* the reaction SiBrCH3* → CH3* + SiBr* on Si-terminated tetragonal MoSi2(112): harmonic transition-state theory on RPBE//rev-vdW-DF2 (remark: the surface itself rearranges) base-10 logarithm of the forward reaction rate constant in s⁻¹ at 200 °C -0.4, base-10 logarithm of the forward reaction rate constant in s⁻¹ at 300 °C 1.9, base-10 logarithm of the forward reaction rate constant in s⁻¹ at 400 °C 3.5, 300 °C reverse rate constant per site at unit coverages, log10(k/s⁻¹) -0.6
* amorphous In-Zn oxide (In:Zn = 1:1), In atom (bonded to 6 O at 2.16 to 2.38 Å), defect-free, quenched sample 3: r2SCAN with semicore states (remark: such values missed their lab check, which had only other elements; a learned potential made the glass) indium-115 quadrupolar coupling C_Q -168 MHz